First-principles data

Formula; Symmetry; Method; Real part ε_1 of the complex permittivity for 633 nm light; Imaginary relative permittivity (2nk) at 633 nm
TiMoC2; R3m; DFT-r2SCAN; 20; 42
tetragonal La2Ni3RuGa4; P-4m2; DFT-r2SCAN; -5.5; 21
tetragonal LiRh2Si2; P4/mbm; DFT-r2SCAN; 3.2; 11
CoPdP; P4/nmm; DFT-r2SCAN; 4.3; 14
orthorhombic Ir5In6; Immm; DFT-r2SCAN; -4.3; 15
tetragonal HfCu2Ga2; P4/nmm; DFT-r2SCAN; 0.91; 16
tetragonal In8Bi; I4/mmm; DFT-r2SCAN; -37; 18
AcRu2B2; Fddd; DFT-r2SCAN; 11; 18
La2PtAs; Cmcm; r2SCAN+rVV10; 8.7; 16
orthorhombic Ir4Pt; Immm; DFT-r2SCAN; -24; 33
monoclinic Ni8P2S; C2/m; DFT-r2SCAN; -4.0; 20
monoclinic ZnSiP; Cm; r2SCAN+rVV10; 15; 1.9
MgMnB4; P6/mmm; DFT-r2SCAN; 4.6; 9.4
orthorhombic Mg2In5Bi; Pbam; DFT-r2SCAN; -34; 21
tetragonal Sc4MgGa5; P4/mmm; DFT-r2SCAN; -3.9; 26
tetragonal ordered Hf0.5Zr0.5CuSi2; P4mm; DFT-r2SCAN; 1.6; 23